First-principles data

With r²SCAN, we obtain for GaRhRuTi (space group F-43m) a mean Bader charge (Ti) of 1.50 e, a mean Bader charge (Ru) of -0.87 e, a mean Bader charge (Rh) of -1.00 e and a mean Bader charge (Ga) of 0.37 e.

With r2SCAN+rVV10, we obtain for ZrAg3Te4 (space group P-43m) a bulk modulus of 20 GPa.